Q: What does rev-vdW-DF2 give for SiCl adsorbed on the Si-precovered (16.2 nm⁻²), Co/Si-terminated (100) surface of CoSi (supercell area of 1.17 nm²) (remark: this method missed its lab check on clean surfaces; the surface itself rearranges; the layer rearranges into a lower form than its reference; an adsorbed state may be short-lived; the layer is metastable)?
A: The formation energy relative to SiH4(g), HCl(g) and H2(g) is -1.79 eV and the ΔΔE_ads vs. clean surface (positive = weaker binding) is -0.28 eV.

Task: estimate the ωB97M-V/C-PCM//B3LYP-D4 result for the wet-chemical oxidation of the Ge-Si bond in SiGe (GeH2(SiH3)-SiH3 cluster) by F⁻-containing aqueous H2O2 (stepwise oxidation mechanism, with 3 additional explicit waters, etchant as a preformed complex at 1 M) (remark: this method missed its lab check).
Answer: Gibbs free energy of the reactant complex relative to the separated reactants at 25 °C 37.0 kJ mol⁻¹, G(TS1) − G(separated reactants) for Si–F formation at 25 °C 43.9 kJ mol⁻¹, relative Gibbs free energy of Int1 (bond unbroken, 25 °C, separated reactants = 0) 35.2 kJ mol⁻¹, ΔG of TS2 vs. separated reactants (Ge–Si cleavage, 25 °C) 48.2 kJ mol⁻¹, Gibbs free energy of the second intermediate (bond cleaved, nothing in its place) relative to the separated reactants at 25 °C 44.9 kJ mol⁻¹ and Gibbs energy of the third intermediate relative to the separated reactants (with the bond broken and nothing in its place, 25 °C) 40.0 kJ/mol

Task: estimate the PBEsol (partly with r2SCAN force constants) + T-matrix and Boltzmann transport result for a substitutional Pb impurity at the Mg site in MgO (space group No. 225) (neutral charge state, defect density 1×10²⁰ cm⁻³) (remark: the same calculation in r2SCAN missed its lab check).
Answer: lattice thermal conductivity suppression (1 − κL/κL,0) at 300 K 37 % and added lattice thermal resistivity Δ(1/κL) at 300 K 11 m K/kW

Q: What does PBE0-D3(BJ)//ωB97X-D3(BJ) give for gaseous Ir(NMe2)⁻ (doublet, anion of: (dimethylamido)iridium)?
A: The Eel(quartet) − Eel(doublet) is 0.20 eV.